r²SCAN+rVV10 run on 4H-SiC(0001) with 1 ML OH (one per top Si), reaction O-H* + TiCl4 → O-TiCl3* + HCl (first ligand exchange), 0.98 nm² cell (remark: on the hexagonally stacked one of this polytype's two terraces) finished: equilibrium length of the product's newly created Ti-O bond = 1.84 angstrom
r²SCAN+rVV10 run on OH-terminated amorphous Ta₂O₅ (4.7 OH/nm²), reaction O-Ti(NMe2)3* + H2O → O-Ti(NMe2)2(OH)* + HNMe2 (co-reactant's ligand exchange; following O-H* + Ti(NMe2)4 → O-Ti(NMe2)3* + HNMe2; the grafted Ti is bonded to two O and one OH of the surface), 1.27 nm² cell (remark: one patch of a glass that a learned potential made; other bonds change too) finished: formed Ti-O bond length in the final state (FS) = 1.86 angstrom, formed H-O bond length in the final state (FS) = 0.98 angstrom
r²SCAN+rVV10 run on anatase TiO₂(001) surface hydroxylated with 4.7 singly coordinated (terminal) OH per nm², reaction O-H* + O-Ti(NEtMe)3* → (O)2Ti(NEtMe)2* + HNEtMe (later ligand exchange; following O-H* + Ti(NEtMe)4 → O-Ti(NEtMe)3* + HNEtMe; the grafted Ti is bonded to one O of the surface), 1.28 nm² cell (remark: may be largely strain; the starting surface has a lower form) finished: formed Ti-O bond length in the final state (FS) = 1.88 angstrom
r²SCAN+rVV10 run on a-SiO₂ at a surface coverage of 4.1 OH/nm², reaction O-H* + O-Ti(OEt)3* → (O)2Ti(OEt)2* + EtOH (later ligand exchange; following O-H* + Ti(OEt)4 → O-Ti(OEt)3* + EtOH; the grafted Ti is bonded to one O of the surface), 1.45 nm² cell (remark: may be largely strain; one patch of a glass that a learned potential made) finished: equilibrium length of the product's newly created Ti-O bond = 1.87 angstrom